First-principles data

Formula; Space group; Method; Result
CoPd3Ge4; Pm; DFT (r2SCAN); "elastic constant (C11) 218 GPa; elastic constant (C12) 123 GPa; elastic constant (C13) 93.8 GPa; elastic constant (C22) 152 GPa; elastic constant (C23) 107 GPa; elastic constant (C33) 193 GPa"
VTaCu6Se8; P-4m2, No. 115; DFT (r2SCAN); "field gradient Vzz (Ta) -1.04 ×10²¹ V/m²; field gradient's asymmetry (Ta) 0.00; quadrupole coupling size (Ta) 79.5 MHz; highest NQR line (Ta) 17.0 MHz; field gradient Vzz (V) 0.24 ×10²¹ V/m²; field gradient's asymmetry (V) 0.00"
Rb6OBr4; R-3c, No. 167; r2SCAN+rVV10; "field gradient Vzz (Rb) -5.66 ×10²¹ V/m²; field gradient's asymmetry (Rb) 0.45; quadrupole coupling size (Rb) 18.3 MHz; highest NQR line (Rb) 9.44 MHz; field gradient Vzz (O) -0.11 ×10²¹ V/m²; field gradient's asymmetry (O) 0.00"
Cd2UCs2As4; C2/m, No. 12; r2SCAN+rVV10; "field gradient Vzz (Cs) -7.46 ×10²¹ V/m²; field gradient's asymmetry (Cs) 0.20; quadrupole coupling size (Cs) 0.619 MHz; highest NQR line (Cs) 0.132 MHz; field gradient Vzz (Cd) 4.12 ×10²¹ V/m²; field gradient's asymmetry (Cd) 0.54"
Mn4Zn3YO12; Im-3, No. 204; r2SCAN+U; "magnetisation 0.77 T; spin polarisation at Fermi level 100 %"
IrSrGe3; I4mm, No. 107; DFT (r2SCAN); "interband ε2 (0.5 eV) 40; interband ε2 (0.75 eV) 36; interband ε2 (1 eV) 37; interband ε2 (1.25 eV) 39; interband ε2 (1.5 eV) 39; interband ε2 (2 eV) 13"
Zn2ZrMg; P4/mmm, No. 123; DFT (r2SCAN); "permittivity at 633 nm (ε1) 2.4; permittivity at 633 nm (ε2) 16"
CoSeO4·5H2O; P-1, No. 2; r2SCAN+U+rVV10; bulk modulus 39 GPa